Formula, Case, Method, d_TS(C–H) of the bond cleaved in the reaction [angstrom], Lower limit of the transition-state imaginary frequency [1/cm], Zero-point correction to the activation energy measured from the separated reactants [eV]
bare Cu(111), "reaction benzaldehyde → C7H5O* + H* (by C-H scission), 0.88 nm² cell", r2SCAN+rVV10, 1.62, 835, -0.20